Formula  Space group  System  Theory  Result
W$_7$Tc$_5$Zn$_2$Si$_{22}$  P4/mmm  -  DFT-r2SCAN  bulk modulus K 228 GPa
Hf$_4$N$_5$  I4/m  (310) slab  DFT-r2SCAN  surface energy σ 1.39 J/m2
Cs$_2$NbI$_4$F$_2$  I4/mmm  (211) slab  r²SCAN+rVV10  surface energy σ 0.20 J/m2
ordered ZnSe$_{0.125}$S$_{0.875}$  P3m1  -  r²SCAN+rVV10  atomic volume 19.7 Å^3/atom